Al(111)/Al0.67Sc0.33N(0001)/Mo(110) capacitor, listed top to bottom, with wurtzite Al0.67Sc0.33N, short-circuited, 8 cation planes thick, ordered alloy with zigzag chains of the rarer cation, bcc Mo and fcc Al strained to fit the film, abrupt single-domain model, polarized away from the top interface / TASK on r²SCAN+rVV10 geometries (remark: the same calculation in HSE06 missed its lab check; an electrode reconstructed) / electron barrier (interface that the polarization points away from) 1.33 eV / electron barrier (interface that the polarization points toward) 1.81 eV / hole barrier (interface that the polarization points away from) 2.72 eV / hole barrier (interface that the polarization points toward) 2.23 eV
amorphous SiOₓ with x = 1.75 (modelled as Si40O70), reaction Si-O + HBr → Si-Br + H-O of one molecule with one Si-O bond, mean over 3 typical bonds / PBE0-D3(BJ) on r²SCAN+rVV10 geometries (remark: the same calculation in r2SCAN+rVV10 missed its lab check on reaction energies; the glass is a bond-switching model; at some sites the attacked bond doesn't fully break) / reaction energy (from the free gas and the empty glass, negative if favourable) 1.31 eV
hexagonal La2O3, aluminum–nitrogen defect pair (Al_La–N_O), most stable configuration of each charge state / r²SCAN (remark: not checked against measurements) / lowest principal value of the elastic dipole (positive if it expands the crystal) (charge -1, Fermi level at the valence band top) -6.5 eV / middle principal value of the elastic dipole (positive if it expands the crystal) (charge -1, Fermi level at the valence band top) -6.3 eV / highest principal value of the elastic dipole (positive if it expands the crystal) (charge -1, Fermi level at the valence band top) 0.8 eV
gaseous MeCH=NH, name: ethanimine / G0W0@ωB97X-D3(BJ)//ωB97X-D3(BJ) / binding energy of occupied level 7 (counted from the highest, with levels of like energy grouped) 19.3 eV